Simulation summary

amorphous In-Ga oxide (In:Ga = 3:1), O atom (bonded to 3 In and 1 Ga; 3.33 Å from the defect) at interstitial H (charge -1; as a hydroxyl; nearest metals In at 2.6 Å, In at 2.6 Å, In at 2.7 Å, In at 2.7 Å and In at 3.1 Å)
functional: r²SCAN
remark: not checked against measurements; a learned potential made the glass; metals trap two of the electrons, and in HSE06 such forms are almost never as stable as charge +1; includes a lasting rearrangement of the glass; without the cell's charged background, about 0.2 eV higher per unit of positive charge; with the core hole its sign may differ
initial-state chemical shift of the O 1s binding energy from its mean in the defect-free film: 0.68 eV
initial-state O 1s core-level binding energy shift relative to the same atom in the defect-free structure: 0.29 eV

(101) α-cristobalite SiO2 with an OCH3 density of 4.9 nm⁻², recoil ejection of O from the surface, 1.63 nm² slab at 0 K, O launched at 12.02 eV along the outward normal from 3.31 Å below the top atom, 2 bonds to substrate Si, single run
functional: r²SCAN molecular dynamics
kinetic energy of the oxygen atom's motion normal to the surface at 75.94 fs into the trajectory: 0.49 eV
kinetic energy of the oxygen atom's motion normal to the surface at 96.94 fs into the trajectory: 0.46 eV
kinetic energy of the oxygen atom's motion normal to the surface at 119.44 fs into the trajectory: 0.46 eV
kinetic energy of the oxygen atom's motion normal to the surface at 140.44 fs into the trajectory: 0.45 eV

pristine (10-10)-oriented slab of wurtzite-phase ZnO, Ga atom (in C2H6Ga; bonded to 2 C, and to 2 O of the surface) of the adsorbed product of the step GaMe3 → GaMe2* + Me*, coverage = 0.75/nm2
functional: r²SCAN ΔSCF on r²SCAN+rVV10 geometries
remark: not checked against measurements; the product may have lower forms
Ga 2p3/2 binding energy minus that of Ga bonded to 3 C in gaseous trimethylgallium: -0.85 eV
Ga 2p3/2 ΔE_i, initial-state part, relative to Ga bonded to 3 C in gaseous TMGa: 0.39 eV
final-state term of the Ga 2p3/2 CLS (total minus initial-state part) relative to Ga bonded to 3 C in gaseous GaMe3: -1.24 eV

amorphous Ga-Zn-O with Ga:Zn = 1:1, O atom (bonded to 2 Ga and 1 Zn; 2.71 Å from the defect) at an O vacancy holding one H (charge -1; as H on metal; the missing O was bonded to 1 Ga and 3 Zn; nearest metals Zn at 1.7 Å, Zn at 1.9 Å, Ga at 2.2 Å, Zn at 2.6 Å and Ga at 3.2 Å)
functional: LAK on r²SCAN geometries
remark: such values missed their lab check; a learned potential made the glass; metals trap two of the electrons
¹⁷O quadrupolar coupling constant C_Q: 4.93 MHz

amorphous In-Ga-Zn oxide (In:Ga:Zn = 1:3:6), O atom (bonded to 2 Ga and 1 Zn; 2.49 Å from the defect) at an O vacancy (charge +2; the missing O was bonded to 2 Ga and 1 Zn; nearest metals Ga at 1.6 Å, Ga at 2.0 Å, Zn at 2.4 Å, Ga at 3.3 Å and Zn at 3.3 Å)
functional: LAK on r²SCAN geometries
remark: such values missed their lab check; a learned potential made the glass; includes a lasting rearrangement of the glass
¹⁷O quadrupolar coupling constant C_Q: 4.51 MHz

layered hexagonal (held flat) Al0.75Sc0.25N with Si on 6.25% of the cation sites and compensating vacancies on 2.08% of the cation sites, clamped to the wurtzite phase's (0001) plane at -1% biaxial strain, one quasi-random Al32Sc12Si3N48 cell
functional: PBEsol
remark: not checked against measurements
a lattice parameter: 3.186 Å
c: 4.529 Å

Y3Al5O12 garnet, Ce-on-Y substitution
functional: r²SCAN with HSE06 band edges
remark: such peaks were too low in GaN; not checked against measurements
luminescence peak if a centre of charge 0 captures a hole radiatively: 2.62 eV

Ge, substitutional Sb complexed with substitutional S, ground-state configuration in each charge state
functional: DD-r²SCAN
trace of the relaxation volume tensor for q = +1, E_F at the VBM: 12.8 Å^3
V_rel (q = +1, E_F = CBM): 20.6 Å^3
biaxial strain coefficient of the formation energy ((001) plane, tensile strain positive) in charge state +1, Fermi energy at the valence-band maximum: -77 meV/%
strain derivative of the defect formation energy for uniaxial stress along [110] (tensile strain positive), charge state +1, E_F at the VBM, minimum over defect orientations: -79 meV/%
strain coefficient of the formation energy (tension positive) for uniaxial loading along [110] with free lateral relaxation, most positive over orientations, charge +1, Fermi level at E_V: 3 meV/%

GaP (F-43m) with Ge on 6.25% of the P sites (1.5×10²¹ cm⁻³), periodic array of neutral dopants, at the undoped r2SCAN lattice, no spin-orbit coupling
functional: HSE06 on r²SCAN geometries
remark: not checked against measurements
valence band maximum relative to the Fermi level in the undoped crystal with the same hole density and a uniform neutralising background: 0.346 eV

α-Al2O3, H at an interstitial site complexed with a F-on-O substitution, M_tot = 1 μ_B at q = -1, M_tot = 0 μ_B at q = -2, metastable state at q = -1
functional: HISS
remark: one charge is never the lowest (negative U); it has rearranged away from the named sites; this method missed its lab check
(-/2-) charge transition level above the VBM: 7.88 eV
(-/2-) charge transition level below the CBM: 1.57 eV

ZnEt2 adsorbed on bare tetragonal W2N(001), of the β-Mo2N type, molecular adsorption, coverage 0.68 nm⁻²
functional: r²SCAN+rVV10
remark: the surface is metastable, as it has a lower form; at best metastable, as a reacted form is lower in r2SCAN+rVV10
total Bader charge summed over the adsorbate atoms, net of nuclear charge: -0.40 e
Δφ upon adsorption: -0.22 eV

tetragonal ZrSiO4 (I41/amd), P-on-Si substitution complexed with an Al-on-Si substitution, ground-state configuration in each charge state
functional: HSEsol
remark: the supercell may bias an open shell's anisotropy; not checked against measurements
biaxial strain coefficient of the formation energy ((001) plane, tensile strain positive) in charge state +1, Fermi energy at the valence-band maximum: -47 meV/%
strain derivative of the defect formation energy for uniaxial stress along [100] (tensile strain positive), charge state +1, E_F at the VBM, minimum over defect orientations: -55 meV/%
strain coefficient of the formation energy (tension positive) for uniaxial loading along [100] with free lateral relaxation, most positive over orientations, charge +1, Fermi level at E_V: 11 meV/%

tetragonal CuAl2 (I4/mcm), Y in solid solution, chemical-potential range limited by precipitation of the pure elements or by vacancies forming spontaneously, without other compounds as competing phases
functional: optB86b-vdW on r²SCAN geometries
remark: the same calculation in r2SCAN missed its lab check; this route is in doubt
activation energy for Al-vacancy-mediated diffusion at equilibrium under Cu-rich conditions, referenced to the most stable site: 1.69 eV
activation energy for Al-vacancy-mediated diffusion at equilibrium under Al-rich conditions, referenced to the most stable site: 1.93 eV

Sn diffusion along the Σ3 (112)[1-10] symmetric tilt grain boundary in fcc Rh
functional: PBEsol
remark: the same calculation in r2SCAN missed its lab check
E_m of the Sn–vacancy complex on Rh sites, ∥ [1-10]: 1.40 eV
E_m of the Sn–vacancy complex on Rh sites, ∥ [11-1]: 1.66 eV
energy barrier for Sn interstitial or interstitialcy migration along [1-10]: 0.90 eV
energy barrier for Sn interstitial or interstitialcy migration along [11-1]: 1.05 eV

adsorbed niobium cluster of 2 atoms on the clean Ti-terminated TiN(111) surface, lowest in energy among the flat-lying isomers
functional: PBEsol
remark: includes a change of the slab's own moment; the program warned about an electronic state; the slab's magnetism may be an artefact
minimum Nb–Nb distance within the cluster: 2.27 Å
shortest bond length to surface Ti: 2.53 Å
net Bader charge of the cluster: -0.90 e
Hirshfeld-partitioned net spin moment on the supported cluster: 0.0 μ_B
cluster/support interaction energy with the isolated cluster kept at its adsorbed geometry (positive for attraction): 8.71 eV

a free-standing (001) film of 6 cation layers cut from tetragonal (P42/nmc) HfO2, indexed on a 3.6 × 3.6 × 5.2 Å cell, with 2 × (O replaced by 2 F) on each face per 25 Å² cell
functional: one-shot HSE06 on r²SCAN+rVV10 orbitals and geometries
remark: not checked against measurements; the bare film is only metastable; it may have no barrier to the lower form; only metastable
E(products) − E(reactants) per O replaced by 2 F when the clean slab reacts with HF and liberates H2O: -1.681 eV
IE shift vs. bare film (from bulk E_v, avg. of both faces): 0.41 eV

amorphous In-Ga-Zn-O (In:Ga:Zn = 1:2:1), O atom (bonded to 1 In, 1 Ga and 2 Zn; 3.31 Å from the defect) at interstitial H (charge -1; as H on metal; nearest metals Zn at 1.7 Å, Ga at 1.9 Å, Zn at 2.4 Å, Ga at 2.5 Å and In at 3.4 Å)
functional: HSE06 on r²SCAN geometries
remark: such values missed their lab check; a learned potential made the glass; usually not the lowest form at this charge
¹⁷O quadrupolar coupling constant C_Q: -4.31 MHz

AlN, Li-on-Al substitution complexed with a B-on-Al substitution, charge -1, spin 1/2, about C1 symmetry, nucleus: Al with 4 N at 1.87 to 1.95 Å, 1.95 Å from the atom with the most spin
functional: PBEsol on HSE06 geometries
remark: the isotropic part lacks core polarization
isotropic hyperfine parameter a for ²⁷Al: -21.1 MHz
²⁷Al dipolar hyperfine coupling b (A_∥ = a_iso + 2b): 0.63 MHz

vitreous As2Se3, reaction As-Se + NH3 → As-NH2 + H-Se of one molecule with one As-Se bond, at one 2.43 Å bond picked for a low transition state and for a low product, with the attacked As bonded to 3 Se, and the leaving Se to 2 As at an angle of 91° to the bond, at the transition state
functional: r²SCAN+rVV10
remark: a learned potential made the glass
net atomic charge on the attacked As (Bader): 0.84 e
q_Bader(leaving Se): -0.35 e
Bader charge on the N atom of the molecule: -1.29 e
Bader charge q(H) of the transferred atom: 0.21 e

elementary step CH3OH* → CH3O* + H* on Ir(111) precovered with 1.9 cyclopentadienyl groups per nm², 1.61 nm² surface supercell
functional: rev-vdW-DF2
remark: the layer has a lower arrangement that the search missed
length of the breaking O-H bond in the transition state: 1.41 Å
ν‡ (magnitude of the imaginary frequency, fixed slab): 1015 1/cm
Bader charge on the adsorbate in the transition state (net): -0.24 e
change in forward activation energy on including zero-point energy: -0.17 eV

Al2O3-covered Ge(001), added N atom (bonded to 3 Ge at 1.92 Å; 1.2 Å into the Ge from the interface) at a Ge dangling bond (backed by three Ge) with N in place of the Ge (charge 0; 1.2 Å into the Ge from the interface) in a stack
functional: HSE06
remark: one small model of the interface
ground-state intrinsic atomic orbital (IAO) charge on the nitrogen atom: -0.83 e

O-doped AlSb (F-43m, 6.25% of Sb sites substituted, 1.1×10²¹ cm⁻³), periodic array of neutral dopants, undoped r2SCAN+rVV10 lattice, site symmetry 3m, no SOC
functional: r²SCAN
remark: not checked against measurements
theoretical mean energy of the 2nd-lowest spin-majority impurity band within the band gap above the VB edge: 1.41 eV
theoretical bottom of the second-lowest majority-spin impurity band in the gap above the valence band edge: 1.14 eV
theoretical E_max of the second-lowest majority-spin gap-state band above the VB edge: 1.55 eV
filled fraction of the second-lowest in-gap impurity band (majority spin): 0.0 %
fraction of the second-lowest majority-spin impurity band in the gap localized on O: 4 %
site-projected weight on the neighbors of O (second in-gap impurity band from the bottom, majority spin): 29 %

a single O adatom on bare β-Mo2N(001)
functional: RPBE
remark: the same calculation in r2SCAN+rVV10 missed its lab check on barriers
ΔE_hop, easy direction: 0.328 eV
E_d (hopping, second easiest direction): 0.398 eV

Rh2Si (Pnma), Co2Si-type structure, axes b < a < c, in shear on (010) along [100], other stresses relaxed
functional: r²SCAN
volumetric strain at a shear strain of 15.8%: 1.4 %
volumetric strain at a shear strain of 17.5%: 1.6 %

N2H4 on acac-precovered Mo(110) (2.3 acac/nm²), 1.75 nm² cell, acac: acetylacetonate
functional: r²SCAN+rVV10//rev-vdW-DF2
remark: the same calculation in rev-vdW-DF2 missed its lab check on clean surfaces; the layer has a lower arrangement that the search missed; the clean surface's cell may differ in width
coverage-induced change in adsorption energy from the clean surface (positive if weaker): 0.04 eV

beta-Ga2O3 (C2/m), Si on O's site, on the 4i site with 3 Ga neighbours at a mean 1.87 Å
functional: DD-RSH-CAM
highest stable charge state: 6 e

amorphous Ga-Zn oxide (Ga:Zn = 1:5), O atom (bonded to 1 Ga and 3 Zn; 3.58 Å from the defect) at an O vacancy holding two H (charge +2; as one H on metal and a hydroxyl; the missing O was bonded to 2 Ga and 1 Zn; nearest metals Ga at 1.7 Å, Zn at 2.0 Å, Ga at 2.9 Å, Zn at 3.0 Å and Ga at 3.3 Å)
functional: LAK on r²SCAN geometries
remark: such values missed their lab check; a learned potential made the glass
¹⁷O quadrupolar coupling constant C_Q: 2.02 MHz

amorphous In-Zn-O with In:Zn = 1:1, O atom (bonded to 3 In and 1 Zn; 2.76 Å from the defect) at an O vacancy (charge +2; the missing O was bonded to 2 In and 2 Zn; nearest metals In at 2.4 Å, In at 2.7 Å, Zn at 2.7 Å, Zn at 2.7 Å and Zn at 2.7 Å)
functional: r²SCAN
remark: not checked against measurements; a learned potential made the glass; without the cell's charged background, about 0.2 eV higher per unit of positive charge; with the core hole its sign may differ
initial-state chemical shift of the O 1s binding energy from its mean in the defect-free film: 0.48 eV
initial-state O 1s core-level binding energy shift relative to the same atom in the defect-free structure: 0.36 eV

Ta (Im-3m), Zr on Ta's site at the 1/2⟨111⟩ 71° mixed dislocation, Burgers vector 1/2⟨111⟩, line along ⟨111⟩, glide plane (110), one defect per 8.5 Å of line
functional: RPBE on PBEsol geometries
remark: the same calculation in r2SCAN missed its lab check
dislocation binding energy E_b (E_b > 0 means attraction): 0.52 eV

monoclinic ZrO2 (P21/c), C-on-O substitution complexed with an Al-on-Zr substitution, charge +2, spin 1/2, on the O site with 3 Zr at a mean 2.09 Å, about C1 symmetry, nucleus: C with 2 O at 1.34 to 1.38 Å, 1 Al at 1.94 Å and 1 Zr at 2.63 Å, part of the defect and with the most spin
functional: HSE06
principal ¹³C hyperfine coupling constant of smallest magnitude: -0.32 MHz
A(¹³C) principal value (second largest in magnitude): 3.25 MHz
¹³C hyperfine tensor eigenvalue with the largest absolute value: 160 MHz
core-polarization contribution to the ¹³C isotropic hyperfine coupling constant: -58.3 MHz

cubic Y2O3 (Ia-3), Bi-on-Y substitution, Y site with 6 O ligands, mean bond length 2.28 Å, net spin moment 0 μB when the charge is 0 and 1 μB when it is -1
functional: DD-r²SCAN
remark: one charge is never the lowest (negative U)
(0/-) charge transition level above the VBM: 5.43 eV
(0/-) charge transition level below the CBM: 1.39 eV

monolayer 1T-HfS2 (free-standing) containing CO_S
functional: r²SCAN+rVV10
remark: one charge is never the lowest in HSE06 (negative U); such values missed their lab check
(2+/+) charge transition level above the VBM: 0.85 eV
(2+/+) charge transition level below the CBM: 0.77 eV
ε(+2/+1) − E_vac: -5.86 eV